Computed values

Crystal, Functional, Remark, Result
InGa₃N₄ (010) [wurtzite (11-20)] on MgBe₂N₂ (0001), r2SCAN+rVV10, -, work of separation 1.67 J m⁻²; minimum distance across the interface d_min 1.65 angstrom; interfacial dipole shift 0.88 eV
4H SiC (101̄0) on RuP₂ (001), r2SCAN+rVV10, -, work of separation 3.43 J m⁻²; minimum distance across the interface d_min 1.82 angstrom; interfacial dipole shift -0.05 eV
HfTe₃ (001) on RuAl (100), r2SCAN+rVV10, -, work of separation 3.24 J m⁻²; minimum distance across the interface d_min 2.54 angstrom; ΔΦ (HfTe₃ relative to RuAl) 0.28 eV
CdZnTe₂ (112) [zincblende (110)] on AlSb (110), r2SCAN+rVV10, -, work of separation 1.14 J m⁻²; closest atomic contact across the interface 2.61 angstrom; potential step due to the interface dipole -0.10 eV
HfGe₂ (021) on RhTe (101̄0), r2SCAN+rVV10, -, work of separation 1.07 J m⁻²; minimum distance across the interface d_min 2.62 angstrom; ΔΦ (HfGe₂ relative to RhTe) -0.14 eV
Nb(110) on ZrO2(101) (tetragonal zirconia structure), r2SCAN+rVV10, this method failed a lab check: a work of adhesion's change between two substrates, work of separation 2.12 J m⁻²; adhesion energy W_ad (capped at twice the metal's surface energy) 2.12 J m⁻²; Young's contact angle 98 °
NaI (110) on GaP (110), r2SCAN+rVV10, -, work of separation 0.25 J m⁻²; minimum distance across the interface d_min 2.77 angstrom; interfacial dipole shift -0.40 eV
AlB2-type YSi₂ (112̄0) on SrMoO₄ (112), r2SCAN+rVV10, this method failed a lab check: work of separation, work of separation 0.67 J m⁻²
cubic GaN (110) on HfS₂ (0001), r2SCAN+rVV10, -, work of separation 0.40 J m⁻²; minimum distance across the interface d_min 2.78 angstrom; interfacial dipole shift 0.45 eV
La (001)–NiSi₂ (111) interface, r2SCAN+rVV10, this method failed its lab check, work of separation 3.09 J m⁻²; adhesion energy W_ad (capped at twice the metal's surface energy) 1.68 J m⁻²; Young's contact angle 0 °
LiPd (101̄0) on AlGa₃N₄ (010) [wurtzite (11-20)], r2SCAN+rVV10, this method failed a lab check: work of separation, work of separation 2.03 J m⁻²
Sr₃SiO₅ (101) on CdZnTe₂ (100) [zincblende (110)], r2SCAN+rVV10, -, work of separation 0.71 J m⁻²; minimum distance across the interface d_min 2.14 angstrom; interfacial dipole shift -1.31 eV